Calculated properties

| Compound | Space group | Case | Method | Result |
|---|---|---|---|---|
| Sr2MgAg | Fm-3m | Cd substituting for Mg, 1 in 8 | DFT (r2SCAN) | cell parameter a 8.073 angstrom; avg. dopant–NN distance (8 neighbors) 3.430 angstrom; relative variation of the volume per atom -0.651 % |
| NiCu3 | #166 | gold replacing copper (site 3 of 4), 16.7% Au-doped | DFT-PBEsol | N(E) within ~0.4 eV of E_F 0.703 states/eV per atom |
| Ga6AlP4As3 | #44 | germanium replacing phosphorus (site 2 of 4), 1 out of 8 | PET-OMat-S (machine-learned potential) | ΔE_sub 1.3 eV |
| NiCu2Zn3 | P4/mmm | (110) surface, 5.6 Å film | DFT (r2SCAN) | work function 4.4 eV |
| CaZnAs(010) slab | #12 | film thickness 6.3 Å | r²SCAN+rVV10 | surface energy per unit area 0.8 J/m² |
| BaCuCrTe3 | #11 | neutral tellurium vacancy (next to 1 Cr and 3 Cu), periodic cell with 24 atoms | DFT (r2SCAN) | net spin magnetic moment per cell 12 μB; maximum spin magnetic moment on a single atom 3.460 μB |
| HfZr6In | #123 | neutral zirconium vacancy (next to 4 Hf and 8 Zr), relative to the pure elements, supercell of 32 atoms | DFT (r2SCAN) | ΔE_f 2.8 eV |
| Cd2OS | #122 | - | SevenNet-l3i5 (machine-learned potential) | formation enthalpy -0.8 eV atom⁻¹ |
| AgBC4P4 | #215 | - | hybrid DFT (HSE06) | ρ 1.735 g/cm^3; average nearest-neighbor distance ⟨d_NN⟩ 1.641 angstrom; cell parameter a 6.528 angstrom; average P nearest-neighbor distance 1.537 angstrom |
| K4InGa3S8 | #1 | - | MACE-MPA-0 (machine-learned potential) | formation enthalpy -1.0 eV atom⁻¹ |
| Cu5Al4 | #139 | - | r²SCAN+rVV10 | cell volume per atom 13 Å³ per atom |
| Na2AcSbTe4 | P2/m | Bi substituting for Te (next to 2 Ac, 3 Na and 1 Sb), 1 in 16 | DFT (r2SCAN) | ΔE_sub 2.3 eV |